PET-MAD-S 1.6+D3(BJ) (machine-learned potential) run on CdZnSi2P4 (No. 82) (remark: without LO-TO splitting) finished: ω_max(Γ) = 487 cm⁻¹